We ran r2SCAN+rVV10 with HSE06 band edges on a Sb atom occupying a Sn lattice site in SnMg₂SiAs₄ (I4̄) (in the growth that favours it most) and found that its formation energy with Fermi level at valence band top (charge +1) is -0.14 eV, its formation energy with Fermi level at valence band top (charge 0) is 1.16 eV and its formation energy with Fermi level at valence band top (charge -1) is 2.84 eV.